First-principles data

When orthorhombic WCoPt in Imm2, no. 44 (uniaxially strained by +1% along [010]) is calculated with hybrid DFT (HSE06), the N(E) within ~0.2 eV of E_F is 0.453 states/eV per atom, the mean magnitude of the group velocity on the Fermi surface is 6.695 10⁵ m/s, the strain energy is 1.054 meV per atom and the uniaxial tensile stress (negative in compression) is 2.565 GPa.
When Zr4P2Se3S in Pm (-0.75% uniaxial strain along [100]) is calculated with rVV10, the strain energy is 0.484 meV per atom and the uniaxial tensile stress (negative in compression) is -0.949 GPa.